{"compound": "tetragonal GeSi2O6", "space_group": "#96", "method": "an optimally tuned hybrid (PBE-based)", "tuned SR EXX fraction [%]": 35.9, "quadratic spread of the Wannier function used to tune the functional [Å²]": 1.27}
{"compound": "monoclinic AuPS4", "space_group": "#12", "method": "an optimally tuned hybrid (PBE-based)", "tuned SR EXX fraction [%]": 31.6, "quadratic spread of the Wannier function used to tune the functional [Å²]": 1.79}
{"compound": "cubic Rb3YCl6", "space_group": "#225", "method": "an optimally tuned hybrid (PBE-based)", "tuned SR EXX fraction [%]": 50.1, "quadratic spread of the Wannier function used to tune the functional [Å²]": 1.41}
{"compound": "matlockite-type BaIF", "space_group": "P4/nmm", "method": "an optimally tuned hybrid (PBE-based)", "tuned SR EXX fraction [%]": 47.1, "quadratic spread of the Wannier function used to tune the functional [Å²]": 3.02}
{"compound": "BiMgTaO6", "space_group": "P-421m", "method": "an optimally tuned hybrid (PBE-based)", "tuned SR EXX fraction [%]": 22.3, "quadratic spread of the Wannier function used to tune the functional [Å²]": 1.03}
{"compound": "scheelite-type AgReO4", "method": "an optimally tuned hybrid (PBE-based)", "tuned SR EXX fraction [%]": 42.8, "quadratic spread of the Wannier function used to tune the functional [Å²]": 0.76}
{"compound": "trigonal BaMg2Bi2", "space_group": "#164", "method": "an optimally tuned hybrid (PBE-based)", "tuned SR EXX fraction [%]": 35.4, "quadratic spread of the Wannier function used to tune the functional [Å²]": 3.97}
{"compound": "monoclinic CsAlAs2S5", "space_group": "#5", "method": "an optimally tuned hybrid (PBE-based)", "tuned SR EXX fraction [%]": 25.2, "quadratic spread of the Wannier function used to tune the functional [Å²]": 2.26}
{"compound": "Cs2Se", "space_group": "Cmce", "method": "an optimally tuned hybrid (PBE-based)", "tuned SR EXX fraction [%]": 37.9, "quadratic spread of the Wannier function used to tune the functional [Å²]": 3.10}
{"compound": "rhombohedral AsIO6", "space_group": "#148", "method": "an optimally tuned hybrid (PBE-based)", "tuned SR EXX fraction [%]": 24.1, "quadratic spread of the Wannier function used to tune the functional [Å²]": 0.81}
{"compound": "Sr3V2O8", "space_group": "R-3m", "method": "an optimally tuned hybrid (PBE-based)", "tuned SR EXX fraction [%]": 22.5, "quadratic spread of the Wannier function used to tune the functional [Å²]": 1.10}
{"compound": "chalcopyrite AgInS2", "space_group": "I-42d", "method": "an optimally tuned hybrid (PBE-based)", "tuned SR EXX fraction [%]": 27.1, "quadratic spread of the Wannier function used to tune the functional [Å²]": 2.08}
{"compound": "rhombohedral CsGeBr3", "method": "an optimally tuned hybrid (PBE-based)", "tuned SR EXX fraction [%]": 41.2, "quadratic spread of the Wannier function used to tune the functional [Å²]": 1.93}
{"compound": "trigonal BaPa2O6", "space_group": "#164", "method": "an optimally tuned hybrid (PBE-based)", "tuned SR EXX fraction [%]": 24.3, "quadratic spread of the Wannier function used to tune the functional [Å²]": 1.47}
{"compound": "tetragonal CsScS2", "space_group": "#122", "method": "an optimally tuned hybrid (PBE-based)", "tuned SR EXX fraction [%]": 33.4, "quadratic spread of the Wannier function used to tune the functional [Å²]": 2.36}
{"compound": "TlBaO2Br", "space_group": "Cmcm", "method": "an optimally tuned hybrid (PBE-based)", "tuned SR EXX fraction [%]": 16.0, "quadratic spread of the Wannier function used to tune the functional [Å²]": 1.47}
{"compound": "příbramite (CuSbSe2)", "space_group": "#62", "method": "an optimally tuned hybrid (PBE-based)", "tuned SR EXX fraction [%]": 24.7, "quadratic spread of the Wannier function used to tune the functional [Å²]": 3.52}
{"compound": "orthorhombic YAlO3", "method": "an optimally tuned hybrid (PBE-based)", "tuned SR EXX fraction [%]": 30.5, "quadratic spread of the Wannier function used to tune the functional [Å²]": 1.10}
{"compound": "delafossite CuAlO2", "space_group": "#166", "method": "an optimally tuned hybrid (PBE-based)", "tuned SR EXX fraction [%]": 25.9, "quadratic spread of the Wannier function used to tune the functional [Å²]": 0.93}
{"compound": "monoclinic KCu3S2", "space_group": "#12", "method": "an optimally tuned hybrid (PBE-based)", "tuned SR EXX fraction [%]": 24.8, "quadratic spread of the Wannier function used to tune the functional [Å²]": 0.57}
{"compound": "Cs2NaScI6", "space_group": "Fm-3m", "method": "an optimally tuned hybrid (PBE-based)", "tuned SR EXX fraction [%]": 47.8, "quadratic spread of the Wannier function used to tune the functional [Å²]": 2.51}
{"compound": "triclinic Mg5TeSe3S", "space_group": "#1", "method": "an optimally tuned hybrid (PBE-based)", "tuned SR EXX fraction [%]": 44.2, "quadratic spread of the Wannier function used to tune the functional [Å²]": 2.78}
{"compound": "KIO3", "space_group": "R3c", "method": "an optimally tuned hybrid (PBE-based)", "tuned SR EXX fraction [%]": 28.5, "quadratic spread of the Wannier function used to tune the functional [Å²]": 2.65}
{"compound": "CaGeN2", "space_group": "I-42d", "method": "an optimally tuned hybrid (PBE-based)", "tuned SR EXX fraction [%]": 20.6, "quadratic spread of the Wannier function used to tune the functional [Å²]": 1.63}